First-principles data

When Al3As6In4N [#160] ((0001) in-plane biaxial strain of +4.5%) is calculated with r²SCAN, the strain energy is 40.01 meV per atom and the mean in-plane stress σ∥ (positive = tensile) is 5.574 GPa.
We ran PBEsol on orthorhombic bismuth triselenide (+1.5% [010]/[001] shear strain) and found that its strain energy is 0.508 meV per atom and its shear stress τ is 0.400 GPa.
When K2NiF4-type dicalcium germanate ((100) in-plane biaxial strain of -0.75%) is calculated with rigid-ion Morse (force field), the strain energy is 1.239 meV per atom and the mean in-plane stress σ∥ (positive = tensile) is -2.285 GPa.
When calcite-type indium orthoborate (+2% strain applied along the [1-100] axis) is calculated with PET-OMat-S (machine-learned potential), the strain energy is 2.849 meV per atom and the uniaxial tensile stress (negative in compression) is 4.130 GPa.